Calculated properties

rev-vdW-DF2//r2SCAN+rVV10 gives the reaction benzotriazole → C6H4N3* + H* (by C-H scission) on bare Ru(0001) (1.01 nm² cell) (remark: not checked against measurements) an energy of the adsorbed products relative to the separated reactants of -2.43 eV.